Calculated properties

Calculations on threefold vacancy beside Ti in HfO2 at Δμ(O) = −3 eV with VASP (PBEsol, Makov-Payne) yield a first-electron trap depth of 1.45 eV, an ionic relaxation energy for the first excess electron of 0.955 eV, an effective Hubbard U of the defect of 0.344 eV and an E_binding of 0.485 eV.